Computed values

Calculations on the CaIrO3-type NaCoF₃(110) surface (5.7 Å thick layer) with PBEsol+DMFT yield a maximum long-time d-shell magnetic moment in the paramagnetic phase of 2.928 Bohr magnetons and a max. instantaneous d moment of 2.942 Bohr magnetons.

With PBEsol+DMFT, we obtain for Zn substituting for Fe in Ba3Fe2InO9 (P-3m1) (1 in 4) a maximum long-time d-shell magnetic moment in the paramagnetic phase of 3.064 Bohr magnetons and a max. instantaneous d moment of 3.308 Bohr magnetons.